Simulation summary

Formula; Space group; Case; Theory; Remark; Result
Sn2Pd9V; P4/mmm; In replacing Sn, 1 in 4; LDA; -; "electronic DOS in a window of about ±0.4 eV centered on the Fermi energy 0.584 states/eV per atom; spin polarisation near the Fermi level 35.83 %; largest single-site spin moment (m_max) 0.864 Bohr magnetons"
CoMo2B2; -; (100) slab, about 11 Å thick; mBEEF; -; electronic DOS in a window of about ±0.2 eV centered on the Fermi energy 0.665 states/eV per atom
Cd7S6Se; P1; Hg replacing Cd (site 4 of 7), 1 in 14; PBEsol; -; "calculated maximum bandgap in the neighbourhood of the Fermi energy 0.750 eV; calculated HOMO-LUMO energy gap ΔEHL 0.750 eV"
NiPd5; P4/mmm; -; HSE06; -; "electronic DOS in a window of about ±0.2 eV centered on the Fermi energy 0.542 states/eV per atom; spin polarisation near the Fermi level -68.08 %; largest single-site spin moment (m_max) 1.369 Bohr magnetons"
Cs2SnBr4I2; I4/mmm; -; PET-OMat-S+D3(BJ) (machine-learned potential); -; heat of formation -1.45 eV/atom
HfKO3 (110) surface; C2/c; 7.7 Å film; SevenNet-l3i5 (machine-learned potential); -; E_surf 0.32 J/m^2
Pt4RhTa5 (101) surface; P4/mmm; 11.1 Å film; r2SCAN; -; "avg. NN distance rNN 2.735 Å; slab thickness between the outermost nuclei 10.82 Å; shortest interatomic distance 2.634 Å"
Ga3In3SSe5; Cm; two-dimensional crystal, 2 layers; r2SCAN+D3(BJ); -; calculated VBM–CBM gap 1.66 eV
InPt2Np2 (100) surface; P4/mbm; 3.8 Å film; vdW-DF2; not the ground state; vacuum work function 3.72 eV
B2NP (100) surface; P-4m2; 7.2 Å film; PBEsol; doubtful; vacuum work function 4.83 eV
V3Se4; C2/m; -; HSE06; -; magnetic moment per atom 0.29 μB/atom
NpCuPO; P4/nmm; neutral Cu-on-P antisite, 32-atom cell, from the pure elements; LDA; -; defect formation energy 2.66 eV
ordered AlAs0.375P0.125Sb0.5; R-3m; -; PET-MAD-S 1.6 (machine-learned potential); -; heat of formation -0.12 eV/atom
Al6GaYN8; P-42m; Ba replacing Y, 1 in 4; r2SCAN; -; substitutional energy 5.94 eV
CuBa2Ge2O7; P-421m; -; HSE06; -; calculated VBM–CBM gap 3.60 eV
MgCd2Hg2S5; Imm2; (100) surface, 8.2 Å film; PBEsol; -; E_surf 0.38 J/m^2
rock-salt CdS; Fm-3m; V substituting for Cd, 6.25% V; revPBE0; -; "calculated HOMO-LUMO energy gap ΔEHL 1.579 eV; net spin magnetisation per cell 3 Bohr magnetons; largest single-site spin moment (m_max) 2.715 Bohr magnetons"
Ta3AsP2; P-6m2; -; LDA; -; electronic DOS in a window of about ±0.2 eV centered on the Fermi energy 0.167 states/eV per atom
Ta5Mo; P-3m1; (10-10) surface, 12.0 Å film; LDA; -; vacuum work function 3.64 eV
Co4Rh; P-6m2; -; WC; doubtful: it includes the strain energy of another functional's geometry; heat of formation 0.06 eV/atom
Mo6Ta2Ti; P-31m; Mn replacing Mo, 1 in 18; r2SCAN; -; "cell length a 7.690 Å; lattice parameter c 2.802 Å; average nearest-neighbor distance at the 8-coordinate dopant site 2.708 Å; per-atom volume change ΔV/V0 -1.037 %"
Y2SrF8; C2; -; LDA; -; volume 12.2 A^3/atom
BaGa2Al4; -; (110) film, about 9 Å thick (on the ordered crystal's own axes), with Ge for the outermost Ga; MS-B86bl; -; vacuum work function 3.79 eV
MoSi2-type AlCr2; -; Be replacing Cr, 1 in 18; r2SCAN+rVV10; -; electronic DOS in a window of about ±0.4 eV centered on the Fermi energy 0.684 states/eV per atom